DFT results

bixbyite In2O3 (Ia-3), Ga on In's site next to N on O's site, charge +3, spin 1, on the In site with 6 O at a mean 2.19 Å, about C1 symmetry, nucleus: In with 6 O at 2.09 to 2.44 Å, 3.3 Å from the atom with the most spin by DD-PBE0 on HSE06 geometries (remark: the ground state is unsure) -> quadrupole coupling eQVzz/h of ¹¹⁵In 209 MHz, net spin on the atom (in its Voronoi cell) 0.008 electrons